Simulation summary

Calculations on the second transition state in the aqueous cleavage of the Si-O bond of Si(OSiH3)2(OH)-OSiH3 (a cluster model of SiO2) by HF with H3PO4 (3 further explicit waters, etchant at 1 mol/L, its parts already together, associative path; at this point: H transfer) with ωB97M-V/SMD//B3LYP-D4 yield a Wiberg bond index (WBI) for the Si-O bond to the departing group of 0.46, a q$_{IAO}$(central Si) of 1.91 e and a partial charge on the leaving oxygen from intrinsic atomic orbital analysis of -0.91 e.
Calculations on oxygen atoms randomly occupying nitrogen lattice sites in ditantalum nitride [P$\bar{3}$m1, No. 164] (12.1 defects per 100 lattice sites, i.e. 36% of the N sublattice, static lattice, directionally averaged) with r2SCAN + Kubo-Greenwood on PBEsol geometries (remark: not checked against measurements; the extrapolation to zero broadening is over 20% unsure; a cell changed shape, which a film might not allow) yield a ρ$_0$ of 19.6 micro-ohm cm and a concentration-normalised residual resistivity of the defects of 1.6 μΩ cm per % of sites.
Calculations on the gas-phase dissociative electron attachment e⁻ + SiCl(OEt) → SiCl + OEt⁻ with PBE0-D3(BJ)//ωB97X-D3(BJ) (remark: not checked against measurements) yield a thermodynamic energy threshold E$_{thr}$ at 0 K of 3.09 eV.
Calculations on splitting of CH$_3$C(CH)(O)C(CH)CH$_2$* into co-products CH$_3$C(O)C(CH)CH$_2$* and CH* on the (10$\bar{1}$1) face of ruthenium with r2SCAN+rVV10//rev-vdW-DF2 (remark: the same calculation in rev-vdW-DF2 missed its lab check) yield an activation energy (E$_a$) relative to the adsorbed reactant state of 0.53 eV.